Ta4N5 (space group I4/m) by DFT-PBE → density of states within about 0.2 eV of the Fermi level 0.176 states/eV per atom